DFT results

Formula & Symmetry & Functional & Result \\
\hline
BaZnAl3 & I4mm & r²SCAN & bulk modulus 55 GPa \\
Ba2CaMg2 & P2_1/m & r²SCAN & average net Bader charge per Ba atom 0.74 e; average net Bader charge per Ca atom 0.98 e; average net Bader charge per Mg atom -1.23 e \\
Mg2HfTaN4 & P2/m & r²SCAN & formation enthalpy -1.46 eV/atom \\
RbNbB2O6 & Pmn2_1 & r²SCAN & Nb quadrupolar coupling constant CQ (absolute value) 17.1 MHz; highest Nb NQR frequency 2.74 MHz; Vzz at the B nucleus 2.58 ×10²¹ V/m²; ηQ(B) 0.25; B quadrupolar coupling constant CQ (absolute value) 2.53 MHz; highest B NQR frequency 1.28 MHz \\